Computed values

Q: What does rev-vdW-DF2//r2SCAN+rVV10 give for H-covered ZrN(100) at a coverage of 2.4 H atoms/nm², starting from the clean surface (periodic surface cell, 0.84 nm² in area)?
A: The work function is 4.25 eV and the change in work function from the unmodified surface is 1.53 eV.

Task: estimate the PBEsol on rescaled r2SCAN geometries result for a free-standing 1.82 nm thick (110) film of TiSi2 (space group Cmcm) (32 atomic layers, both faces Si-terminated and cut 0.40 Å above the next Si layer) (remark: this method missed its lab check on elements' work functions).
Answer: work function 4.95 eV